Calculated properties

| formula | method | remark | energy of the substitutional Cl above the most stable state of Cl there [eV] | energy of the pair of substitutional Cl and a vacancy on Cu sites above the most stable state of Cl there [eV] | energy of the Cl interstitial or interstitialcy above the most stable state of Cl there [eV] |
|---|---|---|---|---|---|
| Cl transport along the Σ11 (332)/[1-10] symmetric tilt grain boundary in face-centred cubic Cu | RPBE | the same calculation in r2SCAN missed its lab check | 0.00 | 0.11 | 0.55 |